Calculated properties

According to PET-OMAD-S (machine-learned potential), B19 PtTi has a formation energy of -0.95 eV/atom.